With r²SCAN+rVV10, we obtain for a C atom (in C8H12Ir; bonded to 2 H and 2 C; one of 4 alike) of the adsorbed product of the step O-H* + Ir(EtCp)(cod) → O-Ir(cod)* + EtCpH (cod = 1,5-cyclooctadiene) on low-cristobalite SiO2 (101) facet terminated by single silanols at 4.9/nm² (adsorbed at a surface density of 0.61 × 10¹⁴ per cm²) (remark: the product may have lower forms) a bond length C-H of 1.09 Å, a shortest bond length C-C of 1.52 Å, a longest bond length C-C of 1.54 Å and a height above the adsorbate-free surface's top heavy atom of 2.7 Å. With rev-vdW-DF2, we obtain for the CH3CH(CH3)C(CH3)CH3 adsorbate on Ru(0001) (remark: some starts fell apart, so it may be short-lived) a net Bader charge on the adsorbate of -0.18 e, a work function change on adsorption (one adsorbate per 1.02 nm²) of -1.04 eV and a highest harmonic wavenumber of the adsorbate of 3024 cm-1. With DFT (r2SCAN), we obtain for Gd-doped tetragonal (P42/nmc) ZrO2 with Gd on 6.25% of cation sites and compensating vacancies on 1.56% of O sites (in-plane lattice fixed to the polar phase's (001) plane at -2% biaxial strain, most stable orientation of this phase, one Zr30Gd2O63 special quasirandom structure) (remark: not checked against measurements) a shortest edge of the pseudocubic cell of 4.997 Å, a middle edge of the pseudocubic cell of 5.160 Å and a longest edge of the pseudocubic cell of 5.186 Å. Calculations on the reaction Ir(Me-amd)(CO)2(g) → Ir(s) + CH3NC(CH3)NCH2(g) + 2 CO(g) + 1/2 H2(g) (Me-amd: N,N'-dimethylacetamidinate) with RPBE//rev-vdW-DF2 (remark: this method missed its lab check, putting depositions too far uphill) yield an electronic reaction energy of 2.53 eV, a reaction free energy with each gas at 1 bar (200 °C) of 0.61 eV, a reaction free energy with each gas at 1 bar (300 °C) of 0.27 eV and a reaction free energy with each gas at 1 bar (400 °C) of -0.07 eV. Calculations on a recoil event initiated on the oxygen sublattice of HfO2 (monoclinic baddeleyite structure, axes a < b < c, β = 99°, bonded to 4 Hf, 192-atom cell at 0 K, kicked about 3° off the line of one of its bonds, towards that neighbour, 3° from pointing at a bonded neighbour, 53° from the c axis, on a line that passes 0.1 Å from the Hf atom 2.1 Å ahead, one trajectory after a recoil of 35.7 eV) with r²SCAN molecular dynamics (remark: the pseudopotentials are a few % off in the closest collision) yield a distance of the struck atom from its site (at 2.71 fs) of 0.55 Å, a distance of the struck atom from its site (at 3.81 fs) of 0.75 Å, a distance of the struck atom from its site (at 5.58 fs) of 0.96 Å, a distance of the struck atom from its site (at 8.49 fs) of 0.80 Å, a distance of the struck atom from its site (at 12.57 fs) of 0.25 Å and a distance of the struck atom from its site (at 18.44 fs) of 0.91 Å. With r²SCAN ΔSCF, we obtain for a vacant In site complexed with an Al atom occupying a Zn lattice site (Va_In–Al_Zn) in GaInO4Zn (P2/m, monoclinic) (Ga and Zn ordered in rows, charge -2, on the In site with 6 O at 2.15 to 2.21 Å, atom: O with 1 Zn at 1.88 Å and 2 In at 2.06 Å, 2.4 Å from the defect) (remark: such values missed their lab check) a core-level O 1s binding-energy shift (relative to the same site in the perfect crystal) of -1.59 eV, a core-level O 1s binding-energy shift (relative to the mean over O's sites in the perfect crystal) of -1.82 eV, an initial-state part of the O 1s shift (relative to the same site in the perfect crystal) of -1.72 eV and a final-state (screening) part of the O 1s shift (relative to the same site in the perfect crystal) of 0.13 eV. Calculations on gas-phase elimination of atomic chlorine from AlCl2(PH3)⁺ yielding AlCl(PH3)⁺ with ωB97M-V//ωB97X-D3(BJ) (remark: not checked against measurements) yield a dissociation energy at 0 K of 4.77 eV. Calculations on the gas-phase dissociative ionization e⁻ + AlCl(NEtMe) → AlCl⁺ + NEtMe + 2 e⁻ with r²SCAN-D4//ωB97X-D3(BJ) (remark: not checked against measurements) yield a thermochemical threshold energy at 0 K of 10.97 eV. Calculations on the reaction N-H* + Hf(NMe2)4 → N-Hf(NMe2)3* + HNMe2 (Hf(NMe2)4 = tetrakis(dimethylamido)hafnium) at a full inhibitor layer of acetylacetone (enol) (bound by Hacac + NH2* → C5H7O2* + NH3; 3.4 per nm²), less one molecule per cell, on amorphous Si3N4 with surface densities of 4.3 NH2 and 4.3 NH per nm² (A = 1.16 nm², P = 10 Pa) with transition-state theory on HSE06-D3(BJ)//r²SCAN+rVV10 (remark: not checked against measurements; its edge-sharing tetrahedra may be unusually reactive; one patch of a glass that a learned potential made; the slab has a lower form; with estimated vibrations) yield a log10 of the net rate per site in s⁻¹, ignoring competing reactions (150 °C) of -23.1, a log10 of the net rate per site in s⁻¹, ignoring competing reactions (250 °C) of -20.0 and a log10 of the net rate per site in s⁻¹, ignoring competing reactions (350 °C) of -17.8. Calculations on a neutral C atom on Si's site in clean Si(001)-2×1, calculated in a cell of four dimers (1.18 nm² cell) with r²SCAN+rVV10 yield a mean length of the C atom's bonds to the host (in the top atomic layer) of 1.85 Å, a mean length of the C atom's bonds to the host (in the second atomic layer) of 1.98 Å, a mean length of the C atom's bonds to the host (in the third atomic layer (between the dimer rows)) of 2.02 Å, a mean length of the C atom's bonds to the host (in the third atomic layer (under a dimer row)) of 1.96 Å, a mean length of the C atom's bonds to the host (in the fourth atomic layer (between the dimer rows)) of 2.03 Å and a mean length of the C atom's bonds to the host (in the fourth atomic layer (under a dimer row)) of 1.98 Å. Calculations on the gas-phase dissociative electron attachment e⁻ + SnH3(tBu) → SnH3 + tBu⁻ with ωB97M-V//ωB97X-D3(BJ) (remark: not checked against measurements) yield a thermochemical threshold energy at 0 K of 2.62 eV. With PBE0-D3(BJ)//ωB97X-D3(BJ), we obtain for the gas-phase ligand exchange Rh(acac)3 + AlH3 → RhH(acac)2 + AlH2(acac) (acac: acetylacetonate) (remark: not checked against measurements) a reaction enthalpy at 298 K of -197.9 kJ/mol. With ωB97M-V//ωB97X-D3(BJ), we obtain for the gas-phase dissociation InMe(NH3)⁻ (in loosely held pieces) → In(NH3)⁻ (as loosely held pieces) + CH3 (remark: not checked against measurements; the ion is at best metastable; a dipole-bound anion wouldn't show in this basis) a dissociation energy at 0 K of 2.09 eV. Calculations on the vapor-phase exchange reaction of Si(CH3)3(N(CH3)2) with Zn(C2H5)2 producing Si(CH2CH3)(CH3)2(N(CH3)2) and Zn(C2H5)(CH3) with r²SCAN-D4//ωB97X-D3(BJ) (remark: not checked against measurements) yield an activation enthalpy at 298 K (from separated reactants, singlet path) of 145.4 kJ/mol. With optB86b-vdW on r²SCAN geometries, we obtain for a Mn atom occupying an Al lattice site (Mn_Al) in Al3Ti (I4/mmm, tetragonal) (lowest-energy inequivalent site) (remark: not checked against measurements) a solution energy (against bulk Mn and bulk Al) of 1.07 eV. With HSE06 ΔSCF on r²SCAN geometries, we obtain for an O atom (neighbours Ga at 1.82 Å (which has 4 O), Zn at 1.96 Å (5 O), Ga at 2.01 Å (5 O), Zn at 2.28 Å (4 O); 3.37 Å from the defect) at interstitial H (charge -1; as H on metal; nearest metals In at 1.8 Å, Zn at 2.2 Å, Zn at 2.9 Å, Zn at 2.9 Å and Ga at 3.1 Å) in amorphous In-Ga-Zn oxide (In:Ga:Zn = 1:3:2) (remark: not checked against measurements; a learned potential made the glass; usually not the lowest form at this charge; includes a lasting rearrangement of the glass; without the cell's charged background, about 0.2 eV higher per unit of positive charge) a core-level O 1s binding-energy shift (relative to its element's mean in the defect-free film) of 0.33 eV.